[DFT-PBEsol] hydroxylated α-cristobalite SiO2(101) (single silanols, 4.9 OH/nm²), band of the bend of CH bonded to two C and Mg (mixed with the C-C stretch of CH bonded to two C and Mg; the 2nd highest in wavenumber of 4 such; 2 modes per cell) at the reacting site after the step O-SiMe3* + MgCp2 → O-Mg(C5H5)* + Si(C5H5)Me3 (earlier: SiMe3(NMe2) binds at O-H and loses NMe2 as HNMe2), 1.6 nm² cell (remark: such values missed their lab check in r2SCAN+rVV10; the product may have lower forms): intensity-weighted ⟨ν̃_harm⟩ = 994 cm^-1
[PBEsol on HSE06 geometries] sapphire (aluminum(III) oxide), palladium on the aluminum site, charge 0, spin 1/2, about C1 symmetry, nucleus: O with 4 Al at 1.83 to 2.01 Å, 4.24 Å from the atom with the most spin: ¹⁷O isotropic hyperfine coupling constant = -5.67 MHz, electron–nuclear dipolar coupling constant T for ¹⁷O (A∥ = A_iso + 2T) = -1.60 MHz, nuclear quadrupole coupling constant of ¹⁷O = 2.03 MHz, spin density integrated over the atom's Voronoi cell = 0.009 electrons
[PBEsol on HSE06 geometries] monoclinic ZrO2 (P21/c), Ge on Zr's site next to Sr on Zr's site, charge -1, spin 1/2, about C1 symmetry, nucleus: Ge with 6 O at 1.85 to 2.05 Å, part of the defect, 2.92 Å from the atom with the most spin (remark: this charge is never the stable one; the isotropic part lacks core polarization): isotropic ⁷³Ge hyperfine constant = 6.53 MHz, uniaxial part (A∥ − A_iso)/2 of the Ge-73 hyperfine tensor = 0.14 MHz
[r2SCAN+rVV10 on rev-vdW-DF2 geometries] pristine RuAl(110), ordered monolayer of the phosphonic acid C6H2F5O3P (R-PO(OH)2 → RPO3H* + ½ H2, R = pentafluorophenyl), 2.66 molecules per nm², 1 per cell (remark: this kind of calculation missed its lab check; r2SCAN+rVV10's magnetism here may be an artefact; such changes were mostly too negative): work-function modification Δϕ due to the coating = 0.03 eV
[DD-PBE0 on HSE06 geometries] 4H-SiC (P63mc), Cl on C's site next to P on Si's site, 4H polytype, charge +1, spin 1/2, on the hexagonal site of C and the hexagonal site of Si, about Cs symmetry, nucleus: Si with 4 C at 1.88 to 1.90 Å, 2.65 Å from the atom with the most spin, mean of 2 alike (remark: the isotropic part lacks core polarization): ²⁹Si Fermi contact term = -25.8 MHz, ²⁹Si dipolar hyperfine coupling T (A∥ = a_iso + 2T) = -1.20 MHz
[PBEsol ΔSCF on r2SCAN+rVV10 geometries] non-crystalline HfO2 carrying 6.7 OH per nm² of surface, Hf atom (in C4H13HfN2O; bonded to 2 N and O, and to 2 O of the surface) of the adsorbed product of the step O-Hf(NMe2)3* + H2O → O-Hf(NMe2)2(OH)* + HNMe2 (earlier: Hf(NMe2)4 binds at O-H and loses NMe2 as HNMe2), coverage 0.84 per nm² (remark: not checked against measurements; one small patch, and a learned potential made the glass; the product may have lower forms; less sure for a transition metal in a compound): ΔBE(Hf 4f7/2) vs. Hf bound to 4 N in Hf(NMe2)4(g) = 0.07 eV
[HSE06-D3(BJ)//r2SCAN+rVV10 with a ωB97M-V cluster correction] Si(111) with a full layer of H, one on each top Si atom, etch step (*Si)SiI3 + I(g) → *Si• + SiI4(g) (I• breaking the last Si-Si back bond; once the site has reacted with 2 HI), 1.15 nm² cell (remark: r2SCAN+rVV10 missed its lab check on barriers; its electronic state is in doubt; other bonds change too; semilocal DFT tends to lower or remove radicals' barriers; the path was followed in a higher electronic state; without the halogen atom's spin-orbit coupling): ETS − E_separated reactants = 1.03 eV
[PBEsol ΔSCF on r2SCAN+rVV10 geometries] clean InP(110) surface, surface In atom (bonded to 3 P, and to O of the adsorbate; 0.5 Å below the adsorbate-free surface's top heavy atom; one of 2 alike) beside intact adsorbed MoO2Cl2, coverage 0.68 per nm² (remark: its lab check passed, but had no case like this): ΔEB(In 3d5/2) relative to the substrate line = 0.05 eV
[rev-vdW-DF2] (111) face of bare nickel, ordered monolayer of the phosphonic acid C11H26NO3P (R-PO(OH)2 → RPO3H* + ½ H2, R = 11-aminoundecyl), 3.21 molecules per nm², 1 per cell (remark: this kind of calculation missed its lab check; such changes were mostly too negative): work-function modification Δϕ due to the coating = -1.51 eV
[hybrid DFT (HSE06)] HfO2/SiO2 on Si(110), Si dangling bond (backed by three Si, a centre of the Pb family) with added F near the interface, 0.6 Å into the Si from interface 4, the lower (110) face of Si against SiO2 (remark: one site in one model; the site was built around H, so may be tight; a lower structure may be missing; not checked against measurements): dissociation energy for release of a free F atom, defect charge q = 0 in both initial and final states = 5.63 eV, binding energy Eb with respect to a free F atom (EF at the Si VBM, Eb > 0 if bound) = 5.63 eV, binding energy Eb with respect to a free F atom (EF at Si mid-gap, Eb > 0 if bound) = 5.63 eV, energy gained on binding a free fluorine atom when the Fermi level lies at the conduction band minimum of silicon = 5.39 eV
[LDA on r2SCAN+rVV10 geometries] free-standing (-111) slab of monoclinic (P21/c) ZrO2 with 6 cation layers, with 2 H2O taken up on each face, doped with 2 Al for Zr and 1 O vacancy per 44 Å² cell, dopants in the outermost cation layer (remark: not checked against measurements; includes a lasting rearrangement of the host): reaction energy for Al doping from corundum with monoclinic ZrO2 as the by-product = 0.459 eV per Al
[HISS] a Si vacancy near the interface of nitrided SiO2 on the polar faces of 4H-SiC, 5.8 Å into the 4H-SiC from interface 1, the Si face, (0001), of 4H-SiC against nitrided SiO2, at a site bonded to 4 C (remark: one site in one model; the defect moves or rebonds away from this site; includes a wider rearrangement of the stack; the same calculation in HSE06 missed its lab check): U_eff (q = +1) = 0.75 eV, U_eff (q = 0) = -0.03 eV